Calculated properties

* Cr3Se3S in Cm: r2SCAN meta-GGA plasma frequency 1.55 eV, Fermi-surface rms average of v_F 2.57 ×10⁵ m/s, product of resistivity and mean free path 59.3 ×10⁻¹⁶ Ω m², ω_p,min 1.19 eV, largest intraband plasma frequency 1.80 eV, figure of merit ρλ along the optimal transport axis 47.2 ×10⁻¹⁶ Ω m²
* WPd4Ag in Pmmm: r2SCAN meta-GGA ħω_p (intraband, unscreened) 5.28 eV, minimum unscreened plasma energy over polarizations 4.03 eV, lowest plasmon excitation energy 9.03 eV, plasmonic FOM (−Re ε/Im ε) at 633 nm 0.17, solar absorptance α_s (opaque) 34 %, T_vis of a 10 nm film 15 %
* TaMnB4 in P6/mmm: r2SCAN meta-GGA average atomic basin volume of tantalum from Bader analysis 11.3 Å^3, average atomic basin volume of manganese from Bader analysis 8.7 Å^3, average atomic basin volume of boron from Bader analysis 7.8 Å^3
* Pt2AuIn2 in Immm: r2SCAN meta-GGA N_5d(E_F) of Pt in states/(eV·Pt atom) 0.27, N_5d(E_F) of Au in states/(eV·Au atom) 0.087, N_5s(E_F) of In in states/(eV·In atom) 0.083, N_5p(E_F) of In in states/(eV·In atom) 0.33
* Ca3MgO in Pm-3m: r2SCAN meta-GGA O 2p electron count per atom (filled states) 5.5, normalized first moment of the occupied O 2p projected density of states about E_F -4.58 eV
* HfZrPd in P4/nmm: r2SCAN meta-GGA colour parameter L* 82, a* 2, color parameter b* 5, CIELAB chroma 5
* Sc2NiCu in Fm-3m: r2SCAN meta-GGA (remark: metallic, and in good metals electrons carry most of the heat) Wiedemann–Franz electronic thermal conductivity at 300 K 45 W/(m K), B/G ratio 2.47, longitudinal sound velocity 5.49 km s⁻¹, transverse speed of sound 2.81 km s⁻¹, mean sound velocity v_m 3.15 km s⁻¹, Θ_D 371 K, κ_L,min 0.97 W/(m K)
* Ag7AsS6 in P213: r2SCAN meta-GGA B/G ratio 3.44, longitudinal sound velocity 3.40 km s⁻¹, transverse speed of sound 1.55 km s⁻¹, mean sound velocity v_m 1.75 km s⁻¹, Θ_D 190 K, κ_L,min 0.48 W/(m K)